DFT results

1. ordered V2Al0.25Ga0.75 in Immm: PET-MAD-S 1.6 (machine-learned potential) polycrystalline shear wave velocity 3.085 km/s, Debye temperature from elastic constants 428.8 K
2. pseudobrookite Sc2TiO5: GGA-PBEsol polycrystalline shear wave velocity 4.255 km/s, Debye temperature from elastic constants 614.7 K
3. InAlGaBP4 in Pm: SevenNet-l3i5 (machine-learned potential) polycrystalline shear wave velocity 2.966 km/s, Debye temperature from elastic constants 366.1 K
4. Ti3Nb3C2As2 in Cm: PET-MAD-S 1.6 (machine-learned potential) polycrystalline shear wave velocity 3.630 km/s, Debye temperature from elastic constants 496.9 K
5. CdInGaGeN4 in I-4: MACE-MPA-0+D3(BJ) (machine-learned potential) polycrystalline shear wave velocity 3.098 km/s, Debye temperature from elastic constants 435.4 K
6. ordered CuAl0.5Ga0.5Br4 in C2: PET-OMat-S (machine-learned potential) polycrystalline shear wave velocity 1.186 km/s, Debye temperature from elastic constants 121.8 K
7. Ba12Al2Zn in I4/m: GGA-PBEsol polycrystalline shear wave velocity 1.407 km/s, Debye temperature from elastic constants 128.3 K
8. Co3PdNi2 in P3m1: GGA-PBEsol polycrystalline shear wave velocity 3.334 km/s, Debye temperature from elastic constants 494.1 K